First-principles data

Q: What does r²SCAN+rVV10 give for C₁₀H₁₆N₂O₄ (P2₁/c)?
A: The electron effective mass is 2.20 m_e.

Q: What does r²SCAN+U give for MoCaLiF₆ (P4₂nm)?
A: The electron effective mass is 3.30 m_e.

Task: estimate the r²SCAN+rVV10 result for C₂₆H₂₈O₂S₄ (P-1).
Answer: electron effective mass 1.20 m_e

Q: What does r²SCAN+rVV10 give for YNaGe₂Br₈ (P-1)?
A: The electron effective mass is 0.61 m_e.